Within r2SCAN, a Ga atom (bonded to 4 O; 3.99 Å from the defect) at interstitial H (charge +1; as a hydroxyl; nearest metals Zn at 2.4 Å, Zn at 2.5 Å, In at 2.6 Å, Ga at 2.9 Å and In at 3.0 Å) in amorphous InGaZnO4 (cooled at 3 K/ps) (remark: such values missed their lab check; a learned potential made the glass; includes a lasting rearrangement of the glass) is found to have a quadrupole interaction constant C_Q of the ⁷¹Ga nucleus of 14.8 MHz and a quadrupolar asymmetry parameter η$_{Q}$ of 0.62.